Simulation summary

- Zr2Sn2S3Se5 in P3m1, Te substituting for Se (site 2 of 5), 1 in 20: DFT-HSE06 calculated largest eigenvalue gap in the neighborhood of the Fermi level 0.631 eV, calculated electronic gap between occupied and empty levels 0.631 eV
- pyrochlore calcium pyroniobate: AM05 calculated largest eigenvalue gap in the neighborhood of the Fermi level 1.560 eV, calculated electronic gap between occupied and empty levels 1.560 eV; vs experimental value: Ca2Nb2O7 (phase not stated): band gap 4.3 eV (powder)
- triclinic InMnAgTe3 in P1: DSH calculated largest eigenvalue gap in the neighborhood of the Fermi level 1.382 eV, calculated electronic gap between occupied and empty levels 1.382 eV, max. atomic spin moment m_s 4.718 Bohr magnetons
- tetragonal Al2BeSiN4 in I-42m: DD-r2SCANH calculated largest eigenvalue gap in the neighborhood of the Fermi level 5.725 eV, calculated electronic gap between occupied and empty levels 5.725 eV
- wolframite InTaO4 in P2/c, Ir substituting for Ta, 1 in 4: DFT-HSE06 calculated largest eigenvalue gap in the neighborhood of the Fermi level 1.739 eV, calculated electronic gap between occupied and empty levels 1.423 eV, total spin moment per cell 2 Bohr magnetons, max. atomic spin moment m_s 1.158 Bohr magnetons
- trigonal potassium hexafluoroiridate(IV) in P-3m1, neutral helium interstitial defect, 27-atom supercell: r2SCAN+D3(BJ)-ATM calculated largest eigenvalue gap in the neighborhood of the Fermi level 2.421 eV, calculated electronic gap between occupied and empty levels 0.358 eV
- SrBi2O4 in C2/m, Pd substituting for Bi (site 2 of 2), 25% Pd: DFT-r2SCAN calculated largest eigenvalue gap in the neighborhood of the Fermi level 0.235 eV, calculated electronic gap between occupied and empty levels 0.000 eV
- rhombohedral potassium hexachlorocadmate in R-3c, neutral chlorine-site vacancy, 44-atom supercell: r2SCAN+rVV10 calculated largest eigenvalue gap in the neighborhood of the Fermi level 2.903 eV, calculated electronic gap between occupied and empty levels 0.997 eV
- orthorhombic CaGe2O5 in Pbam, germanium-site chromium (6-fold site), substituted fraction x = 1/8: RS-DDH calculated largest eigenvalue gap in the neighborhood of the Fermi level 3.626 eV, calculated electronic gap between occupied and empty levels 3.626 eV, total spin moment per cell 2 Bohr magnetons, max. atomic spin moment m_s 1.791 Bohr magnetons
- monoclinic zinc diarsenide: mBJ calculated largest eigenvalue gap in the neighborhood of the Fermi level 0.830 eV, calculated electronic gap between occupied and empty levels 0.830 eV; vs experimental value: band gap 0.9 eV (298 K)
- orthorhombic nickel aluminate in Imma, neutral oxygen-site vacancy (next to 2 Al and 2 Ni), 28-atom supercell: DFT-r2SCAN (remark: doubtful: two programs disagree under PBEsol) calculated largest eigenvalue gap in the neighborhood of the Fermi level 0.637 eV; vs experimental value: undoped NiAl2O4 (spinel, Fd-3m): optical gap 3.34 eV (ceramic, 298 K, direct-transition plot, UV-Vis absorption)
- Ga2Al3As3Sb2 in Imm2, neutral Al-on-Ga antisite (next to 4 As), 30-atom cell: AM05 calculated largest eigenvalue gap in the neighborhood of the Fermi level 0.784 eV, calculated electronic gap between occupied and empty levels 0.784 eV
- Rb2PdF2Cl2 in Cmmm, neutral Pd interstitial, 28-atom cell: TASK calculated largest eigenvalue gap in the neighborhood of the Fermi level 2.664 eV, calculated electronic gap between occupied and empty levels 0.000 eV
- rhombohedral AuK3Se2 in R-3c, neutral interstitial selenium, 24-atom supercell: DFT-HSE06 calculated largest eigenvalue gap in the neighborhood of the Fermi level 2.897 eV, calculated electronic gap between occupied and empty levels 2.897 eV
- rhombohedral HgCa2I4 in R-3m, neutral mercury-site vacancy, 28-atom supercell: GW (G0W0 from r2SCAN) calculated largest eigenvalue gap in the neighborhood of the Fermi level 5.502 eV, calculated electronic gap between occupied and empty levels 5.502 eV
- tetragonal OsCs2O2F4 in I4/mmm, oxygen-site nitrogen, substituted fraction x = 1/8: DFT-HSE06 (remark: doubtful) calculated largest eigenvalue gap in the neighborhood of the Fermi level 2.229 eV
- monoclinic Cd3Mg3S5Se in Pm: AK13 calculated largest eigenvalue gap in the neighborhood of the Fermi level 3.265 eV, calculated electronic gap between occupied and empty levels 3.265 eV
- monoclinic lanthanum(III) tungstate in C2/c, tungsten-site platinum (4-fold site), substituted fraction x = 1/6: N12 (remark: doubtful) calculated largest eigenvalue gap in the neighborhood of the Fermi level 1.248 eV
- Se in P212121, neutral Se interstitial, 32-atom cell: MN12-SX calculated largest eigenvalue gap in the neighborhood of the Fermi level 2.056 eV, calculated electronic gap between occupied and empty levels 2.056 eV; vs experimental value: undoped Se (hexagonal tellurium structure): band gap 1.8 eV (298 K)
- monoclinic Sn3Pb4S4Se3 in Cm: HLE16 calculated largest eigenvalue gap in the neighborhood of the Fermi level 0.797 eV, calculated electronic gap between occupied and empty levels 0.797 eV
- Sc2In3AlN6 in P31m, As substituting for N (next to 3 In and 1 Sc), 1 in 18: DFT-PBEsol calculated largest eigenvalue gap in the neighborhood of the Fermi level 0.840 eV, calculated electronic gap between occupied and empty levels 0.840 eV
- monoclinic ZrSrGeO5 in C2/c, neutral oxygen-site vacancy (site 1 of 3), 32-atom supercell: DFT-r2SCAN calculated largest eigenvalue gap in the neighborhood of the Fermi level 3.893 eV, calculated electronic gap between occupied and empty levels 0.543 eV
- triclinic Sn5InO3F3Br3 in P1, intermediate defect pair: HISS calculated largest eigenvalue gap in the neighborhood of the Fermi level 2.626 eV, calculated electronic gap between occupied and empty levels 2.626 eV
- monoclinic BiSAt in P21/m, neutral sulfur-site vacancy, 24-atom supercell: rVV10 calculated largest eigenvalue gap in the neighborhood of the Fermi level 0.704 eV, calculated electronic gap between occupied and empty levels 0.704 eV